Crystal & Symmetry & Case & Functional & Remark & Result & expt. \\
\hline
monoclinic Ca$_{4}$PdIn (0 0 1) & C2/c, No. 15 & film thickness 5.6 Å & DFT (PBEsol) & - & surface energy 0.63 J/m² & - \\
trigonal Cd$_{4}$HgZnS$_{6}$ & P3m1, No. 156 & neutral Li interstitial defect (Li$_\text{i}$), supercell size: 36 atoms & r2SCAN meta-GGA & - & largest shift of a host atom 0.345 Å & - \\
NbMoS$_{3}$Se & - & Se-site Br (BrSe) in a sheet, substitution level 1/6 & HSE06 hybrid DFT & - & calculated widest gap near the Fermi level 1.190 eV; calculated gap between filled and empty levels 0.000 eV & - \\
rhombohedral Co$_{3}$Ge$_{2}$ (10$\bar{1}$1) & R$\bar{3}$m, No. 166 & film thickness 4.2 Å & LDA+SOC & - & density of states within about 0.2 eV of the Fermi level 1.288 states/eV per atom; largest spin moment on one atom 1.265 μB; largest orbital moment on one atom, in size 0.073 μB & - \\
B2 CoAl & - & Co-site Sb (SbCo), substitution level 1/16 & DFT (PBEsol) & - & density of states within about 0.4 eV of the Fermi level 0.546 states/eV per atom; spin polarisation near the Fermi level 9.61 %; net spin moment of the cell 2.822 μB; largest spin moment on one atom 0.249 μB & - \\
Zr6N5O & C2/m & (010) surface, 9.7 Å film & MACE-MPA-0 (machine-learned potential) & - & surface energy 2.50 J/m² & - \\
AgAuPdSn & F-43m & (110) surface, 9.2 Å film & DFT (PBEsol) & doubtful & density of states within about 0.2 eV of the Fermi level 0.342 states/eV per atom & - \\
rhombohedral PtAu$_{8}$Ag$_{6}$ & R$\bar{3}$, No. 148 & - & PET-OMAD-S (machine-learned potential) & - & lowest optical phonon at the zone centre (negative if imaginary) 20.78 cm⁻¹ & - \\
CaRh2GeP & I4mm & (100) surface, 4.0 Å film & SevenNet-0 (machine-learned potential) & - & surface energy 1.13 J/m² & - \\
Y2MnAsO8 & I-4m2 & - & PET-OMat-S (machine-learned potential) & - & elastic constant C44 57.26 GPa; Poisson's ratio (Hill average) 0.308; longitudinal speed of sound in a polycrystal 6.529 km/s; transverse speed of sound in a polycrystal 3.436 km/s; elastic Debye temperature 480.6 K & - \\
monoclinic Sc$_{6}$SiSe$_{5}$ (0 1 0) & C2/m, No. 12 & film thickness 5.7 Å & HSE06 hybrid DFT & doubtful: it includes the strain energy of another functional's geometry & surface energy 0.84 J/m² & - \\
trigonal Ba$_{3}$Au$_{2}$Zn$_{2}$As$_{4}$ & P$\bar{3}$m1, No. 164 & Au-site Cd (CdAu), substitution level 1/6 & r2SCAN meta-GGA & doubtful & net spin moment of the cell 0.334 μB; largest spin moment on one atom 0.016 μB & - \\
body-centered cubic V (10$\bar{1}$0) & - & film thickness 11.1 Å & TM & doubtful: it includes the strain energy of another functional's geometry & surface energy 3.27 J/m² & V (bcc, Im-3m): mean surface energy 2.5 J/m² \\
hexagonal Ru$_{3}$Ge & P6$_{3}$/mmc, No. 194 & - & DFT-LDA & - & volume 13.4 Å³ per atom & - \\
Hf2Nb2CN3 & P4/mmm & neutral Nb-on-Hf antisite (next to 2 C and 4 N), 32-atom cell & PBEsol+DMFT & - & largest lasting moment of a d shell in the paramagnet 0.082 μB; largest instantaneous moment of a d shell 1.628 μB & - \\
MnPt5As & P4/mmm & - & DFT-LDA & - & density of states within about 0.4 eV of the Fermi level 0.491 states/eV per atom; spin polarisation near the Fermi level 40.62 %; largest spin moment on one atom 3.782 μB; magnetocrystalline anisotropy (positive for an easy axis) -0.146 meV/atom; magnetocrystalline anisotropy per volume (positive for an easy axis) -1.549 MJ/m³; orbital moment of the most magnetic element 0.043 μB & - \\